DFT results

Q: What does r2SCAN give for a Ti atom occupying a Zr lattice site paired with a F interstitial defect in baddeleyite (ZrO2) (net charge -1 e)?
A: The Bader partial charge q on one oxygen atom lying 1.3 Å from the defect center is -1.22 e, the Bader partial charge q on one oxygen atom lying 2.0 Å from the defect center is -1.32 e, the Bader partial charge q on one oxygen atom lying 2.1 Å from the defect center is -1.32 e, the Bader partial charge q on one oxygen atom lying 2.2 Å from the defect center is -1.24 e, the Bader partial charge q on one zirconium atom lying 2.2 Å from the defect center is 2.68 e and the Bader partial charge q on one zirconium atom lying 2.4 Å from the defect center is 2.67 e.

Task: estimate the r²SCAN on r²SCAN+rVV10 geometries result for a surface O atom (bonded to Si, and to Si of the adsorbate; 0.4 Å below the adsorbate-free surface's top heavy atom) beside the adsorbed product of the step O-H* + SiHMe(OEt)2 → O-SiHMe(OEt)* + EtOH on amorphous SiO2 with 4.1 OH per nm² (coverage 0.69 per nm²) (remark: one small patch, and a learned potential made the glass; the surface is metastable, as it has a lower form; the product may have lower forms).
Answer: initial-state Bader charge of O (no core hole) -1.63 e and Bader charge on core-ionised O, counting the hole's positive charge -0.90 e

Q: What does r²SCAN on r²SCAN+rVV10 geometries give for an O atom (bonded to 2 H, and to Hf of the surface; donating an H bond to O) of intact adsorbed H2O on (001) facet of monoclinic-phase HfO2, fluorinated to 7.6 bridging F per nm² (surface coverage 0.95 nm⁻²) (remark: one of several forms of this termination; the surface is metastable, as it has a lower form)?
A: The initial-state Bader charge of O (no core hole) is -1.34 e, the Bader charge on core-ionised O, counting the hole's positive charge is -1.01 e and the adsorbate's uptake of Bader electrons in response to core ionisation (overstates the charge transfer) is 0.19.

Task: estimate the r²SCAN on r²SCAN+rVV10 geometries result for a surface O atom (bonded to 3 Al; accepting an H bond from O; 2.4 Å below the adsorbate-free surface's top heavy atom) beside intact adsorbed acetylacetone (enol) on hydroxylated (0001) surface of α-Al2O3 with OH coverages of 5.1 nm⁻² (terminal) and 5.1 nm⁻² (bridging) (surface coverage 0.73 nm⁻²) (remark: a bond of the surface opens).
Answer: initial-state Bader charge of O (no core hole) -1.63 e and Bader charge on core-ionised O, counting the hole's positive charge -0.94 e